Computed values

## MgMn6Sn6 (P6/mmm)
DFT-r2SCAN results
G: 43.1 GPa
Young's modulus E: 105 GPa
Poisson's coefficient ν: 0.22
crystallographic density Dx: 7.14 g cm⁻³
bulk modulus under hydrostatic loading: 62.0 GPa
elastic anisotropy (universal index): 0.11